Simulation summary

Cu16SiB15NSe31 in P1
functional: r2SCANh
magnetization M: 0.0 μ_B/atom

tetragonal MgNi2O3 in P4/mmm
functional: r2SCAN+U
magnetization M: 0.0 μ_B/atom

monoclinic Hf2GeSeS4 in P2_1/m
functional: r2SCAN
magnetization M: 0.0 μ_B/atom

Zn2Ti5O12 in C2/m
functional: r2SCAN
magnetization M: 0.0 μ_B/atom

Ti11OsO24 in C222
functional: r2SCAN+U
magnetization M: 0.0 μ_B/atom

rhombohedral YBiTe3 in R3m
functional: r2SCAN+rVV10
magnetization M: 0.0 μ_B/atom

hexagonal Hf4Zr2Sn3N4 in P-6m2
functional: r2SCAN
magnetization M: 0.0 μ_B/atom

Hf4Ta3Pb2C6 in P-3m1
functional: r2SCAN
magnetization M: 0.0 μ_B/atom

monoclinic Rb3Ba10Cu2Nb15O50 in P2/m
functional: r2SCAN
magnetization M: 0.0 μ_B/atom

CrAs in P63/mmc
functional: r2SCAN
magnetization M: 0.0 μ_B/atom
measured: CrAs (zincblende, F-43m): saturation moment per atom = 1.5 μB (film, 300 K, epitaxial on GaAs(001), field in plane, SQUID magnetometry)

tetragonal ZnTeO4 in P4/m
functional: r2SCAN
magnetization M: 0.0 μ_B/atom

FeCuAl2 in Fm-3m
functional: r2SCAN
magnetization M: 0.0 μ_B/atom

tetragonal Hf4GaGe in I422
functional: r2SCAN
magnetization M: 0.0 μ_B/atom

tetragonal KPdSn3 in I4mm
functional: r2SCAN
magnetization M: 0.0 μ_B/atom

tetragonal CaAlSi in I4_1md
functional: r2SCAN
magnetization M: 0.0 μ_B/atom

trigonal Ni3Cu2Al4Ge2 in P-3m1
functional: r2SCAN
magnetization M: 0.0 μ_B/atom

Li4Ca4Sb3As in Pmn21
functional: r2SCAN+rVV10
magnetization M: 0.0 μ_B/atom

Th3Os4Si4 in Immm
functional: r2SCAN
magnetization M: 0.0 μ_B/atom

orthorhombic molybdenum nickel boride in Immm
functional: r2SCAN
magnetization M: 0.0 μ_B/atom

orthorhombic yttrium sesquiselenide in Immm
functional: r2SCAN+rVV10
magnetization M: 0.0 μ_B/atom

tetragonal V8GeSi8As7 in P4mm
functional: r2SCAN
magnetization M: 0.0 μ_B/atom

tetragonal ZrCuSiAs in P4/nmm
functional: r2SCAN
magnetization M: 0.0 μ_B/atom

monoclinic In4GaAs5 in P2_1
functional: HSE06
magnetization M: 0.0 μ_B/atom

Ta12C11Sb in P-3m1
functional: r2SCAN
magnetization M: 0.0 μ_B/atom

α-Ti2Be17
functional: r2SCAN+rVV10
magnetization M: 0.0 μ_B/atom

monoclinic strontium gallate in P2_1
functional: HSE06
magnetization M: 0.0 μ_B/atom

rhombohedral Ba3SrTh4O12 in R3c
functional: r2SCAN
magnetization M: 0.0 μ_B/atom

hexagonal magnesium selenide in P6_3/mmc
functional: r2SCAN+rVV10
magnetization M: 0.0 μ_B/atom

Cs2Pt4Ge3Si in Cmcm
functional: r2SCAN
magnetization M: 0.0 μ_B/atom

orthorhombic Tl2TiO5 in Pnma
functional: HSE06+D3
magnetization M: 0.0 μ_B/atom

orthorhombic Ir3Si in Cmcm
functional: r2SCAN
magnetization M: 0.0 μ_B/atom

trigonal LiZn2Ta2F15 in P3c1
functional: r2SCAN
magnetization M: 0.0 μ_B/atom